First-principles data

At the PET-OMat corrected by r2SCAN, by classical dynamics level, Sr$_{53}$Sn$_{27}$ (F-43m) (element: Sr, temperature: 1000, vacancies: 0) shows a log10 of Sr's tracer diffusion coefficient (or its upper limit) at 1000 K in the perfect crystal, in dynamics under a potential corrected by DFT of -6.59 cm²/s and an activation energy of Sr's diffusion in the perfect crystal, in dynamics under a potential corrected by DFT of 0.60 eV.